First-principles data

r²SCAN gives tetragonal caesium iodate (CsIO3) in I4cm, #108 (temperature: 300) a phonon thermal conductivity κ_ph in the direction where it is highest, from the Boltzmann equation with r2SCAN at room temperature of 0.83 W/m-K, a direction-averaged phonon thermal conductivity of the isotopically pure crystal at room temperature from the Boltzmann transport equation with r2SCAN of 0.82 W/m-K, a r2SCAN BTE 4ph share of heat-carrying phonon scattering at room temperature of 13.5 %, a thermal-conductivity-weighted median phonon mean free path at room temperature from r2SCAN BTE calculations of 9.2 nm, a κ_ph,a (300 K, r2SCAN BTE) of 0.81 W/m-K and a b-axis κ_l at room temperature obtained by solving the BTE with the r²SCAN functional of 0.81 W/m-K.

r²SCAN+rVV10 predicts that triclinic As4PtSe8Tl2 in P-1, #2 (temperature: 300) has a phonon thermal conductivity κ_ph in the direction where it is highest, from the Boltzmann equation with r2SCAN at room temperature of 0.52 W/m-K, a direction-averaged phonon thermal conductivity of the isotopically pure crystal at room temperature from the Boltzmann transport equation with r2SCAN of 0.36 W/m-K, a r2SCAN BTE 4ph share of heat-carrying phonon scattering at room temperature of 21.3 %, a thermal-conductivity-weighted median phonon mean free path at room temperature from r2SCAN BTE calculations of 5.8 nm, a κ_ph,a (300 K, r2SCAN BTE) of 0.52 W/m-K and a b-axis κ_l at room temperature obtained by solving the BTE with the r²SCAN functional of 0.30 W/m-K.

r²SCAN gives tetragonal zirconium orthogermanate (ZrGeO4) in I41/amd, #141 (temperature: 300) a phonon thermal conductivity κ_ph in the direction where it is highest, from the Boltzmann equation with r2SCAN at room temperature of 15.67 W/m-K, a direction-averaged phonon thermal conductivity of the isotopically pure crystal at room temperature from the Boltzmann transport equation with r2SCAN of 14.14 W/m-K, a r2SCAN BTE 4ph share of heat-carrying phonon scattering at room temperature of 4.8 %, a thermal-conductivity-weighted median phonon mean free path at room temperature from r2SCAN BTE calculations of 35.5 nm, a κ_ph,a (300 K, r2SCAN BTE) of 13.04 W/m-K and a b-axis κ_l at room temperature obtained by solving the BTE with the r²SCAN functional of 13.04 W/m-K.

r²SCAN gives diamond-cubic Ge in Fd-3m a phonon thermal conductivity κ_ph in the direction where it is highest, from the Boltzmann equation with r2SCAN at room temperature of 62.39 W/m-K.